When LiPuOTe (P4/nmm) is calculated with DFT (r2SCAN), the Pu 6d PDOS per atom integrated over occupied states is 1.5, the mean energy of the filled plutonium 6d states measured from the valence band edge is -4.86 eV, the Pu 5f PDOS per atom integrated over occupied states is 5.3, the mean energy of the filled plutonium 5f states measured from the valence band edge is -1.09 eV, the O 2p PDOS per atom integrated over occupied states is 4.7 and the mean energy of the filled oxygen 2p states measured from the valence band edge is -4.87 eV.
We ran DFT (r2SCAN) on Ca$_{2}$Pt$_{4}$AuGe$_{3}$ (P$\bar{4}$m2) and found that its Ge 4p PDOS per atom integrated over occupied states is 3.0 and its occupied Ge 4p band centre relative to E$_{F}$ is -4.04 eV.
When MnPt$_{15}$In$_{4}$ (P4/mmm) is calculated with DFT (r2SCAN), the In 5p PDOS per atom integrated over occupied states is 2.1 and the occupied In 5p band centre relative to E$_{F}$ is -4.75 eV.
When LaZrNbN3 (P21/m) is calculated with DFT (r2SCAN), the Nb 4d PDOS per atom integrated over occupied states is 3.4, the occupied Nb 4d band centre relative to E$_{F}$ is -3.19 eV, the N 2p PDOS per atom integrated over occupied states is 4.0 and the occupied N 2p band centre relative to E$_{F}$ is -4.06 eV.
When LuRhF$_{7}$ (P2$_{1}$) is calculated with DFT (r2SCAN), the F 2p PDOS per atom integrated over occupied states is 5.5 and the mean energy of the filled fluorine 2p states measured from the valence band edge is -3.63 eV.
When Cu$_{2}$Si (C2/m) is calculated with DFT (r2SCAN), the Cu 3d PDOS per atom integrated over occupied states is 9.7, the occupied Cu 3d band centre relative to E$_{F}$ is -3.67 eV, the Si 3p PDOS per atom integrated over occupied states is 3.2 and the occupied Si 3p band centre relative to E$_{F}$ is -4.67 eV.
We ran DFT (r2SCAN) on La6Cu2Al (Immm) and found that its La 5d PDOS per atom integrated over occupied states is 2.3, its occupied La 5d band centre relative to E$_{F}$ is -1.31 eV, its La 4f PDOS per atom integrated over occupied states is 0.1, its occupied La 4f band centre relative to E$_{F}$ is -1.07 eV, its Cu 3d PDOS per atom integrated over occupied states is 9.6 and its occupied Cu 3d band centre relative to E$_{F}$ is -3.34 eV.
When InNbF$_{6}$ (R$\bar{3}$) is calculated with DFT (r2SCAN), the F 2p PDOS per atom integrated over occupied states is 5.5 and the mean energy of the filled fluorine 2p states measured from the valence band edge is -4.20 eV.
We ran DFT (r2SCAN) on KNaMoO2F4 (P4/nmm) and found that its F 2p PDOS per atom integrated over occupied states is 5.6 and its mean energy of the filled fluorine 2p states measured from the valence band edge is -4.00 eV.
We ran r2SCAN+rVV10 on BaMnSe3 (C2/c) and found that its Ba 5p PDOS per atom integrated over occupied states is 6.0, its mean energy of the filled barium 5p states measured from the valence band edge is -13.24 eV, its Mn 3d PDOS per atom integrated over occupied states is 5.3, its mean energy of the filled manganese 3d states measured from the valence band edge is -3.58 eV, its Se 4p PDOS per atom integrated over occupied states is 4.8 and its mean energy of the filled selenium 4p states measured from the valence band edge is -2.74 eV.
We ran r2SCAN+rVV10 on Ba$_{3}$TeS$_{2}$ (Immm) and found that its Ba 5p PDOS per atom integrated over occupied states is 6.0, its mean energy of the filled barium 5p states measured from the valence band edge is -12.22 eV, its Te 5s PDOS per atom integrated over occupied states is 1.8, its mean energy of the filled tellurium 5s states measured from the valence band edge is -9.16 eV, its Te 5p PDOS per atom integrated over occupied states is 5.4 and its mean energy of the filled tellurium 5p states measured from the valence band edge is -0.88 eV.
We ran r2SCAN+rVV10 on KLaSe$_{4}$ (P4/nbm) and found that its K 3p PDOS per atom integrated over occupied states is 6.0, its mean energy of the filled potassium 3p states measured from the valence band edge is -13.80 eV, its La 5d PDOS per atom integrated over occupied states is 1.8, its La 4f PDOS per atom integrated over occupied states is 0.2, its mean energy of the filled lanthanum 4f states measured from the valence band edge is -1.68 eV and its Se 4p PDOS per atom integrated over occupied states is 4.5.
We ran DFT (r2SCAN) on In12GaBi3 (P4/mmm) and found that its In 5s PDOS per atom integrated over occupied states is 1.4, its occupied In 5s band centre relative to E$_{F}$ is -4.43 eV, its In 5p PDOS per atom integrated over occupied states is 1.6, its occupied In 5p band centre relative to E$_{F}$ is -3.67 eV, its Ga 4s PDOS per atom integrated over occupied states is 1.5 and its occupied Ga 4s band centre relative to E$_{F}$ is -5.00 eV.
We ran DFT (r2SCAN) on Ca$_{2}$MnNi$_{4}$As$_{3}$ (P$\bar{4}$m2) and found that its Mn 3d PDOS per atom integrated over occupied states is 5.6, its occupied Mn 3d band centre relative to E$_{F}$ is -3.19 eV, its Ni 3d PDOS per atom integrated over occupied states is 8.9, its occupied Ni 3d band centre relative to E$_{F}$ is -2.06 eV, its As 4s PDOS per atom integrated over occupied states is 1.7 and its occupied As 4s band centre relative to E$_{F}$ is -11.98 eV.
We ran r2SCAN+U on Li$_{4}$MnRhO$_{6}$ (C2) and found that its Mn 3d PDOS per atom integrated over occupied states is 4.8, its mean energy of the filled manganese 3d states measured from the valence band edge is -4.57 eV, its Rh 4d PDOS per atom integrated over occupied states is 7.0, its mean energy of the filled rhodium 4d states measured from the valence band edge is -3.44 eV, its O 2p PDOS per atom integrated over occupied states is 5.1 and its mean energy of the filled oxygen 2p states measured from the valence band edge is -3.48 eV.
When V2Cr4Ga3C3 (C2/c) is calculated with DFT (r2SCAN), the Ga 4p PDOS per atom integrated over occupied states is 2.2, the occupied Ga 4p band centre relative to E$_{F}$ is -3.71 eV, the C 2p PDOS per atom integrated over occupied states is 3.2 and the occupied C 2p band centre relative to E$_{F}$ is -4.82 eV.